Simulation summary

[DD-r2SCANH with spin-orbit coupling] tetragonal InCuGeSe4 (I-4): minimum direct energy gap less the fundamental gap with the dielectric-dependent hybrid DD-r²SCANH = 0.00 eV